First-principles data

compound, space group, system, theory, result
MoCo3Si4, #146, -1% (0001) biaxial strain, r²SCAN, mean atomic volume 11.6 A^3/atom
Mn6O, #162, -, r²SCAN, mean atomic volume 9.9 A^3/atom
InNbS3, #11, +0.5% (100) biaxial strain, r²SCAN+D3(BJ), mean density of states in a window of roughly ±0.2 eV centred on E_F 0.201 states/eV per atom; E_strained − E_unstrained 0.308 meV atom⁻¹; half-trace of the in-plane stress tensor (compression negative) 0.596 GPa
Rb3MnO4, I-42m, -, mBEEF, calculated bandgap 2.11 eV